O_i in bcc W at the asymmetric Σ75 GB (3 -4 0)/(2 -11 10), 52.2°, site no. 2 of 117 in order of increasing energy from a machine-learning potential, 0.66 solutes per nm² by RPBE (remark: not checked against measurements) => segregation energy relative to the most stable bulk W site (negative = bound) -3.07 eV
HfO2 (polar orthorhombic Pca2₁) doped with Gd on 12.5% of the cation sublattice and charge-balanced by vacancies on 3.12% of O sites, stress-free boundary conditions, one quasirandom Hf28Gd4O62 simulation cell, whole-cell polarization switching that swaps polar and spacer layers by DFT (r2SCAN) (remark: not checked against measurements) => polarization reversal barrier 50.0 meV per formula unit, relative energy of the reversed state (initial state = 0, dopants not redistributed) 43.5 meV per formula unit, spontaneous polarization Ps (half the switched charge along c) 41.1 μC/cm²
Si0.5Ge0.5(100)-2×1 surface with one hydrogen atom bonded to each end of every dimer, reaction Ge-H* + aniline → Ge-NHPh* + H2, lateral cell area 1.22 nm², under 10 Pa of gas by transition-state theory on r²SCAN+rVV10 (remark: this method missed its lab check on sticking probabilities; from a constrained structure, not a true saddle; one random arrangement of the alloy; with estimated vibrations) => log10 of the site-normalised net rate (s⁻¹) at 150 °C, parallel reactions not considered -20.1, log10 of the site-normalised net rate (s⁻¹) at 250 °C, parallel reactions not considered -16.4, log10 of the site-normalised net rate (s⁻¹) at 350 °C, parallel reactions not considered -13.9, log10 of the site-normalised net rate (s⁻¹) at 450 °C, parallel reactions not considered -12.1
dissociative electron ionisation of an isolated Co(O2CH)2 molecule into Co(O2CH)⁺, neutral O2CH and 2 outgoing electrons by ωB97M-V//ωB97X-D3(BJ) (remark: not checked against measurements) => thermochemical onset at 0 K 12.51 eV
Ce-doped orthorhombic Pbcn HfO2 with 6.25% of cation sites doped, Hf30Ce2O64 SQS supercell, one configuration, matched to the polar phase's (111) plane at +3% biaxial strain, own lowest-energy orientation by HSE06 on r²SCAN+rVV10 geometries (remark: not checked against measurements) => energy relative to the polar orthorhombic Pca2_1 film -20.2 meV per formula unit
amorphous hydrogenated carbon (a-C:H) containing 36 at.% hydrogen (C96H54 model), one NO molecule by transition-state theory on rev-vdW-DF2 on r²SCAN+rVV10 geometries (remark: not checked against measurements; the glass is a bond-switching model; the search can miss sites where the gas takes an electron or reacts; may hold only below about 10^5 Pa; uncertain by an order of magnitude or more; a real film may be far more permeable; in some cells a lower path may be missing, or the barrier is only a lower bound for its path, or the gas reacts beyond the saddle) => base-10 logarithm of the dilute-gas permeability P in mol/(m s Pa) at 25 °C, median across 5 cells -37.9
amorphous In-Ga-Zn oxide (In:Ga:Zn = 2:2:1), O atom (bonded to 2 In and 1 Ga; 3.60 Å from the defect) at interstitial H (charge -1; as a hydroxyl; nearest metals Ga at 2.3 Å, In at 2.6 Å, In at 2.7 Å, Ga at 2.7 Å and In at 2.9 Å) by DFT (r2SCAN) (remark: not checked against measurements; a learned potential made the glass; the structure isn't a minimum in HSE06; metals trap two of the electrons, and in HSE06 such forms are almost never as stable as charge +1; without the cell's charged background, about 0.2 eV higher per unit of positive charge; with the core hole its sign may differ) => initial-state contribution to the O 1s binding energy shift from the average over O atoms in the defect-free film 0.04 eV, initial-state ΔBE(O 1s) vs. the same atom without the defect -0.02 eV
orthorhombic SiP (space group Cmc2_1) by optB88-vdW//rev-vdW-DF2 (remark: not checked against measurements) => ΔGf(200 °C) in the harmonic approximation, relative to solid Si and black P -0.149 eV/atom, ΔGf(300 °C) in the harmonic approximation, relative to solid Si and black P -0.148 eV/atom, ΔGf(400 °C) in the harmonic approximation, relative to solid Si and black P -0.147 eV/atom